Simulation summary

According to r2SCAN+rVV10, SnIBr [#62] has a calculated direct band gap of 2.56 eV.

At the r2SCANh level, AcCuOSe [P4/nmm] shows a calculated direct band gap of 2.43 eV, a density ρ of 8.23 g/cm³ and a formation energy with respect to competing phases of -64 meV per atom.